DFT results

LDA predicts that a two-dimensional crystal of ZrSSe has an E$_{vac}$ − E$_{VBM}$ of 5.98 eV.
r²SCAN gives a two-dimensional crystal of ordered WS$_{1.5}$Se$_{0.5}$ (on the lattice of Re2S3Se) (remark: doubtful) an E$_{vac}$ − E$_{VBM}$ of 5.84 eV.